ωB97X-D3(BJ) predicts that the gas-phase abstraction Co(Me-amd)2 + H → Co(CH3NC(CH3)NCH2)(Me-amd) + H2 (Me-amd: N,N'-dimethylacetamidinate) (remark: spin-contaminated) has an entropy of activation at 298 K and 1 bar relative to the separated reactants on the triplet path of -122.9 J/(mol K) and a ZPE(TS) − ZPE(separated reactants) for the triplet channel of 5.3 kJ/mol.
RPBE//rev-vdW-DF2 predicts that the reaction Ti(N(CH3)2)2Cl2* + SiCl3* → Ti(N(CH3)2)2Cl* + SiCl4* on Si/Ti-terminated Ti5Si3(0001) (remark: this method puts whole depositions too far uphill; the program warned about an electronic state) has a ΔE of reaction with adsorbates at infinite separation of 0.94 eV.
rev-vdW-DF2 on r2SCAN+rVV10 geometries gives the reaction Si-H + NH3 → Si-NH2 + H2 of one molecule with one Si-H bond in silicon-rich hydrogenated amorphous silicon nitride (SiN:H) with 13% H (modelled as Si52N56H16) (at one 1.48 Å bond picked for a low transition state, with the attacked Si bonded to 1 H and 3 N, and the leaving H to 1 Si) (remark: not checked against measurements; the glass is a bond-switching model; other bonds change too) an encounter complex energy relative to the infinitely separated molecule and glass of -0.54 eV.
r2SCAN + Landauer transport predicts that Ag at the Σ3 (112)[1-10] symmetric tilt grain boundary in fcc Ir (substituting for Ir, 5.52 solute atoms per nm²) (remark: this method missed its lab check on pure metals' clean boundaries; may not be converged) has an excess specific resistance relative to the clean boundary of 0.213 fΩ m², an ASR (area-specific resistance) of 0.788 fΩ m², a mean electron reflection probability of 61.2 % and an area-normalized Landauer conductance of 0.7765 ×10¹⁵ S/m².
PBE0-D3(BJ) on r2SCAN+rVV10 geometries gives the reaction In-O + H2 → In-H + H-O of one molecule with one In-O bond in amorphous InGaZnO4 (at one 2.09 Å bond picked for a low transition state, with the attacked In bonded to 5 O, and the leaving O to 1 Zn and 2 In at angles of 93° and 132° to the bond) (remark: barely checked against measurements; a learned potential made the glass; other bonds change too; probably about 0.2 eV too low, to judge by coupled cluster on molecules; the search is unsure in glasses with a metal; reducing the cations instead may be far more favourable; includes a lasting rearrangement of the glass) a transition state energy ETS (referenced to the free gas and pristine glass) of 0.56 eV.
RPBE//rev-vdW-DF2 gives the reaction Al(CH3)2Cl* → Al(CH3)Cl* + CH3* on Al-terminated Al3Ta(110) precovered with 7.2 Br per nm² (1.4 nm² cell) (remark: the barrier may be far too high, as the path may not begin at the reactant's lowest pose; the surface itself rearranges; counts from the reactant's rearranged layer; the top may be too high, as its layer is in a higher form than the reactant's; may include a further rebuilding of the surface) an Ea,app (from the gas-phase reactant) of 1.74 eV.
rev-vdW-DF2 gives CH2 adsorbed at 6.5 CH3 nm⁻² precoverage on the Si-terminated tetragonal MoSi2(112) surface (A = 1.24 nm²) (remark: the surface itself rearranges; the layer has a lower arrangement that the search missed; may include a further rebuilding of the surface) a sum of net atomic Bader charges over the adsorbate of -1.39 e, a change in work function due to adsorption of -0.05 eV and a highest harmonic wavenumber of the adsorbate of 2931 cm^-1.
PBEsol ΔSCF on r2SCAN+rVV10 geometries gives a C atom (bonded to H and 2 C, and to Ta of the surface) of intact adsorbed pyridine on clean Ta(110) surface (coverage = 0.81/nm2) (remark: not checked against measurements) a core-level C 1s binding-energy shift (relative to C bonded to H and 2 C in gaseous pyridine, 1.39 and 1.39 Å from its heavy neighbours, after adding the adsorbate-free surface's work function) of -1.30 eV.